Formula & Symmetry & Case & Theory & Remark & E$_{vac}$ − E$_{VBM}$ [eV] \\
\hline
As2 Bi3 Ge3 Sb1 Se12 & - & two-dimensional crystal & HSE06 & doubtful & 5.03 \\
Zn3SO2 & Cmc21 & (110) surface, 10.2 Å film & rev-vdW-DF2 & - & 6.54 \\
ditantalum pentoxide (Ta$_{2}$O$_{5}$) & Cmmm & (010) surface, 19.7 Å film & BLYP & - & 5.16 \\
chalcopyrite silver thioaluminate & - & (110) surface, 9.9 Å film & PBEsol & - & 6.07 \\
TiGe2O6 & C2 & (001) surface, 17.6 Å film & PBE+U & - & 8.02 \\
O4 Sn3 Zn1 & I4mm & two-dimensional crystal, 2 layers & r2SCAN+D3(BJ) & doubtful & 5.38 \\
As1 Be1 Li1 & P4/nmm & (100) surface, 7.5 Å film & r2SCAN+D3(BJ) & - & 4.31 \\
Hg2 Te3 Zn1 & Imm2 & (010) surface, 20.6 Å film & r2SCAN+rVV10 & - & 5.17 \\